First-principles data

Compound & Space group & Case & Method & Harmonic average of the effective mass of holes over crystal directions [mₑ] \\
\hline
AlB3N4 & #187 & at p = 4 GPa & r²SCAN+D3(BJ) & 1.259 \\
indium gallium phosphide (In2GaP3) & #8 & - & GLLB-SC & 0.219 \\